When Re incorporated on the W sublattice (Re_{W}) (next to 4 V and 4 W) in monoclinic NbVW₂ (space group P2/m) (6.25% Re) is calculated with DFT (PBE), the lattice constant a is 5.239 Å, the lattice constant b is 4.476 Å, the lattice constant c is 5.486 Å, the mean distance from the doped site to its 8 nearest neighbours is 2.731 Å and the change in volume per atom is -0.329 %.
When trigonal ordered Ga₀.₅Al₀.₅As (space group P3m1) is calculated with DFT (PBEsol), the lattice constant a is 4.000 Å, the lattice constant c is 6.587 Å, the density is 4.484 g/cm³, the mean distance to the nearest neighbour is 2.454 Å and the mean distance from As to its 4 nearest neighbours is 2.457 Å.
When O incorporated on the Cl sublattice (O_{Cl}) in vacancy-ordered double perovskite cesium titanium(IV) chloride (1 in 24) is calculated with DFT (PBEsol), the lattice constant a is 10.14 Å, the mean distance from the doped site to its nearest neighbour is 1.651 Å and the change in volume per atom is -1.022 %.
We ran DFT (PBE) on orthorhombic Fe₅Ni₄Pt (space group Pmmm) and found that its lattice constant a is 2.581 Å, its lattice constant b is 3.603 Å, its lattice constant c is 12.82 Å, its density is 9.878 g/cm³, its mean distance to the nearest neighbour is 2.494 Å and its shortest distance between two atoms is 2.472 Å.
When GaAl2N3 (space group P3m1) is calculated with DFT-LDA, the lattice constant a is 3.112 Å and the lattice constant c is 15.08 Å.
We ran DFT (PBE) on Sb incorporated on the Ge sublattice (Sb_{Ge}) in monoclinic ordered Ge₀.₂₅Si₀.₇₅ (space group C2) (12.5% Sb) and found that its lattice constant a is 9.547 Å, its lattice constant b is 6.772 Å, its lattice constant c is 6.768 Å, its mean distance from the doped site to its 4 nearest neighbours is 2.640 Å and its change in volume per atom is 1.356 %.
When tetragonal Al₃NiPtRh (space group P4mm) is calculated with DFT (PBE), the lattice constant a is 2.963 Å, the lattice constant c is 9.208 Å, the density is 8.991 g/cm³, the mean distance to the nearest neighbour is 2.567 Å and the mean distance from Pt to its 14 nearest neighbours is 2.820 Å.
We ran DFT (PBEsol) on trigonal CrSb₂Ti (space group P3̄m1) and found that its lattice constant a is 4.044 Å, its lattice constant c is 5.729 Å, its density is 7.027 g/cm³, its mean distance to the nearest neighbour is 2.713 Å and its shortest distance between two atoms is 2.686 Å.
We ran DFT (PBEsol) on As incorporated on the C sublattice (As_{C}) (site 2 of 3) in 6H-carborundum (space group P6₃mc) (4.17% As) and found that its lattice constant a is 3.109 Å, its lattice constant c is 15.26 Å, its mean distance from the doped site to its 4 nearest neighbours is 2.213 Å and its change in volume per atom is 3.066 %.
When Pd2GeSi (space group P21/m) is calculated with DFT (PBEsol), the lattice constant a is 5.666 Å, the lattice constant b is 3.474 Å, the lattice constant c is 6.175 Å, the density is 8.568 g/cm³, the mean distance to the nearest neighbour is 2.451 Å and the β of the conventional cell is 90.09 °.
When Sb substituting for Se in HgZnSSe (space group P3m1) (1 in 9) is calculated with DFT (PBEsol), the lattice constant a is 4.070 Å, the lattice constant c is 6.732 Å, the mean distance from the doped site to its 4 nearest neighbours is 2.596 Å and the change in volume per atom is 1.025 %.
We ran r2SCAN meta-GGA on substitutional potassium on the rubidium site in Rb2NaFeF6 (rubidium sodium iron fluoride) (space group Fm-3m, no. 225) (1-in-8 replacement) and found that its lattice constant a is 8.402 Å, its mean distance from the doped site to its 12 nearest neighbours is 2.946 Å and its change in volume per atom is -0.694 %.